Simulation summary

Task: estimate the DFT-HSE06 result for the (100) surface plane of AgAl<sub>3</sub> [P4/nmm, no. 129] (5.7 Å thin film).
Answer: average DOS within approximately ±0.2 eV of the Fermi level 0.243 states/eV per atom

When CoFeMnNi (Fm-3m) is measured, the shear modulus is 77 GPa (polycrystal).
Q: What does DFT-PBEsol give for CoFeMnNi [P3m1, no. 156]?
A: The average DOS within approximately ±0.2 eV of the Fermi level is 1.253 states/eV per atom, the mean carrier speed at the Fermi energy is 2.538 10⁵ m/s, the spin polarization near E<sub>F</sub> is -21.55 %, the Voigt–Reuss–Hill shear modulus is 133.3 GPa, the polycrystalline Young's modulus (Hill) is 342.3 GPa and the single-crystal elastic constant C11 is 462.8 GPa.

Task: estimate the DFT-r2SCAN result for the (001) surface of MnP-type NiSi [Pnma] (8.3 Å film).
Answer: average DOS within approximately ±0.2 eV of the Fermi level 0.463 states/eV per atom

Task: estimate the DFT (LDA) result for the (110) surface plane of Sc<sub>4</sub>Zr<sub>5</sub> [I4/mmm, no. 139] (6.7 Å thin film).
Answer: average DOS within approximately ±0.2 eV of the Fermi level 1.841 states/eV per atom

Task: estimate the DFT (LDA) result for the (010) surface plane of AlO<sub>4</sub>W [Cmmm, no. 65] (6.6 Å thin film).
Answer: average DOS within approximately ±0.2 eV of the Fermi level 0.443 states/eV per atom

Task: estimate the DFT-HSE06 result for NNb<sub>2</sub>Zr [P4/nmm, no. 129].
Answer: average DOS within approximately ±0.2 eV of the Fermi level 0.515 states/eV per atom

Q: What does rVV10 give for SbSnTe<sub>3</sub> [P2<sub>1</sub>/m, no. 11]?
A: The average DOS within approximately ±0.2 eV of the Fermi level is 0.498 states/eV per atom, the Voigt–Reuss–Hill shear modulus is 6.86 GPa, the polycrystalline Young's modulus (Hill) is 19.24 GPa and the VRH Poisson's ratio is 0.403.

Task: estimate the AM05 result for the (110) surface plane of Au<sub>2</sub>CuTe<sub>4</sub> [C2/m, no. 12] (7.9 Å thin film).
Answer: average DOS within approximately ±0.2 eV of the Fermi level 0.395 states/eV per atom